We ran DFT (PBE) on VHf<sub>2</sub>CN<sub>2</sub> in Immm, orthorhombic (remark: doubtful) and found that its calculated VBM–CBM gap is 0.0 eV.
When PbSiC<sub>2</sub> in R3m, rhombohedral is calculated with PBE+D3(BJ), the calculated VBM–CBM gap is 0.6 eV.